{"compound": "NiPt3Fe8", "space_group": "Pmmm", "system": "neutral Ni monovacancy, relative to the pure elements, supercell of 48 atoms", "method": "r²SCAN+rVV10", "remark": "doubtful: it includes the strain energy of another functional's geometry", "defect formation enthalpy ΔH_f [eV]": 1.82}
{"compound": "BiSc2Se", "space_group": "R3m", "system": "neutral Se monovacancy, relative to the pure elements, supercell of 28 atoms", "method": "vdW-DF3-opt2", "remark": "doubtful: it includes the strain energy of another functional's geometry", "defect formation enthalpy ΔH_f [eV]": 4.47}
{"compound": "Nb3Ta2C2N3", "space_group": "P3m1", "system": "neutral N monovacancy (site 2 of 3), relative to the pure elements, supercell of 40 atoms", "method": "DFT (PBEsol)", "defect formation enthalpy ΔH_f [eV]": 4.00}
{"compound": "SrTa2O6", "space_group": "P4/mmm", "system": "neutral Sr interstitial, 36-atom cell, from the pure elements", "method": "r2SCAN meta-GGA", "defect formation enthalpy ΔH_f [eV]": -2.62}